Calculated properties

- aqueous [Sn(C2H7NO)(OH)(H2O)]⁺, distorted seesaw, singlet, ligand bound by 1 alcohol OH and 1 amine N, protonated at coordinated alcohol O; ligand, in any protonation state: ethanolamine: B3LYP-D4/C-PCM with no outer waters O–H bond length for the most positively charged H 0.972 angstrom, zero-point energy 360.2 kJ mol⁻¹, CN of Sn 4
- tetragonal rutile tin(IV) oxide, W dopant on a Sn site (W_Sn), charge +1, spin 1/2, about D2h symmetry, nucleus: Sn with 6 O at 2.05 to 2.10 Å, 3.22 Å from the atom with the most spin, mean of 2 alike: DD-PBE0 on HSE06 geometries (remark: sensitive to the k-mesh) integrated spin magnetization in the atom's Voronoi volume 0.023 electrons
- aqueous cleavage of the Si-Si bond of Si(OSiH3)2(SiH3)-SiH3 (a cluster model of silicon under its native oxide) by F⁻, with 3 extra explicit water molecules and 1 M etchant, via an associative route other than the lowest route identified: r2SCAN-D4/SMD//B3LYP-D4 (remark: this method missed its lab check; rough, as a constrained structure stands in for a saddle) overall free-energy barrier ΔG‡ (25 °C, largest climb from the reactants or any earlier minimum) 52.3 kJ mol⁻¹
- Ge vacancy defect near the (001) Ge/GeO₂ interface, site with 4 bonded Ge neighbours, 7.9 Å into Ge from interface 1: DFT-r2SCAN (remark: one site in one model; not converged with the cell's size; the same calculation in HSE06 missed its lab check) defect effective U parameter centered on charge state 0 0.32 eV, defect effective U parameter centered on charge state -1 0.14 eV, defect effective U parameter centered on charge state -2 0.51 eV
- one H sitting in an O vacancy of amorphous In-W oxide having In:W = 5:1, Fermi level at Ec, μ referenced to ½E[O₂] and ½E[H₂]: DFT-HSE06 (remark: a learned potential made the glass; not checked against measurements; single trapped electrons weren't searched, and may be lower in hybrids; some of its traps are shallow in r2SCAN, and may ionise in a larger cell) standard deviation of the defect formation energy across sites (q = -1) 0.48 eV
- indium monoantimonide-I, Be dopant on an In site (Be_In), best-case growth conditions for incorporation, μ_Be = 0 eV and μ_In = -0.41 eV with the elemental standard states as zero: r2SCAN+rVV10 with HSE06 band edges + a hydrogenic model with r2SCAN's band mass (remark: an unsure finite-size correction; not checked against measurements) formation energy (charge 0, Fermi level at VBM) 0.70 eV
- amorphous Ga2O3, one N2 molecule: r2SCAN+rVV10 (remark: not checked against measurements; a learned potential made the glass) binding energy at the deepest site in the host (free gas as zero, negative if bound, median across 5 cells) 0.87 eV, dissolution energy at the most favorable site including zero-point energy (referenced to the free gas, negative for binding, median across 5 cells) 0.93 eV
- hydroxylated α-Al₂O₃(0001) surface with 15.3 nm⁻² of bridging OH, reaction O-H* + O-Ta(NMe2)4* → (O)2Ta(NMe2)3* + HNMe2 (later ligand exchange; following O-H* + Ta(NMe2)5 → O-Ta(NMe2)4* + HNMe2; the grafted Ta is bonded to one O of the surface), simulation cell of area 1.37 nm²: r2SCAN+rVV10 (remark: this method missed its lab check on barriers; a lower path may exist) activation energy Ea 0.56 eV, reverse activation energy relative to the adsorbed products 1.35 eV
- gaseous MePO3H2, name: methylphosphonic acid: binary-encounter-Bethe (BEB) theory on G0W0 levels//ωB97X-D3(BJ) (remark: not checked against measurements) peak position of the electron-impact ionization cross section 88 eV
- clean Ir(111) single-crystal surface, ordered monolayer of the thiol C11H22S (R-SH → RS* + ½ H2, R = undec-10-enyl), 3.93 × 10¹⁴ molecules/cm², 1 per cell: optB88-vdW on rev-vdW-DF2 geometries (remark: not checked against measurements; a thicker slab probably binds a little more strongly) grafting energy per molecule from the vapour onto the ungrafted surface (favourable when negative) -2.88 eV
- Mo on Hf's site in a stack of monoclinic HfO2(010) between Mo(110) electrodes, in monoclinic HfO₂, 10.4 Å from the outermost electrode layer at interface 1, site with 7 O nearest neighbours, areal density 9.4×10¹³ cm⁻²: DFT-HSE06 (remark: one site in one model; a hybrid's energy for a metal is a doubtful reference; not checked against measurements) formation energy at the electrode's Fermi level (against bcc Mo and hcp Hf) 5.55 eV
- interstitial O atom in the subsurface layers of the Co/Si-terminated CoSi₂(110) slab, 4.9 O/nm² adlayer (4 per cell), weakest-bound atom placed in its most stable position at most 2.15 Å beneath the surface, all others adsorbed: rev-vdW-DF2 (remark: a whole plane shifted sideways, so it may depend on the slab's size) signed vertical distance of O above the clean slab's top atoms -1.62 angstrom, distance between O and the closest Si atom 1.71 angstrom, distance between O and the closest Co atom 1.91 angstrom, distance between O and its nearest O neighbour in the adsorbed layer 2.85 angstrom, Bader charge on O -1.57 e
- monoclinic zirconium oxide, Hf-Cl pair (Hf_Zr–Cl_O), charge +1, on the O site with 3 Zr at 2.05 to 2.16 Å, atom: Cl with 1 Hf at 2.42 Å, 4 Zr at 2.43 to 3.30 Å and 9 O at 2.65 to 3.07 Å, part of the defect: r2SCAN ΔSCF (remark: such values missed their lab check, which had only other elements) Cl 2p BE shift referenced to the chlorine-on-oxygen defect with charge +1 0.04 eV, Cl 2p initial-state CLS vs. Cl_O (q = +1) 0.02 eV, final-state component of the Cl 2p CLS (vs. Cl_O with q = +1) 0.02 eV
- the reaction Si2H6* → 2 SiH3* on Ni/Si-terminated NiSi(111) precovered with 1.9 (EtCp) per nm², 1.54 nm² cell: harmonic transition-state theory on r2SCAN+rVV10//rev-vdW-DF2 (remark: the same calculation in rev-vdW-DF2 missed its lab check on clean surfaces' barriers; the barrier may be far too high, as the top wasn't joined to the reactant; any barrier to entering the layer is left out; no saddle, as the path falls straight to the products) log10(sr) at 300 °C, with sr the reactive sticking coefficient without blocking by the layer -2.5
- ferroelectric orthorhombic hafnium dioxide, Ti dopant on a Hf site (Ti_Hf), charge -2, spin 1, about C1 symmetry, nucleus: O with 3 Hf at 2.11 to 2.17 Å and 1 Ti at 2.19 Å, 2.19 Å from the atom with the most spin: r2SCAN on HSE06 geometries (remark: the electron may be partly the host's own; in a test radical the isotropic part was over 25% off the all-electron value) ¹⁷O hyperfine coupling (Axx + Ayy + Azz)/3 0.41 MHz, A_dip(¹⁷O) (A∥ = A_iso + 2A_dip) 0.51 MHz
- third transition state in the aqueous cleavage of the Ge-Ge bond of Ge(OH)2F-GeH3 (a cluster model of germanium) by HF, 3 further explicit waters, etchant at 1 mol/L, associative path; at this point: 2 H transfers: ωB97M-V/SMD//B3LYP-D4 IAO partial charge of the central Ge 1.89 e, leaving-germanium IAO charge -0.17 e